First-principles data

- BaRh2Zn2 (space group I4/mmm), La substituting for Ba, 1 in 5: DFT (PBEsol) substitution energy -1.41 eV
- Nb3Hf3GeSi2 (space group P-62m): DFT (PBEsol) volume 17.5 Å³ per atom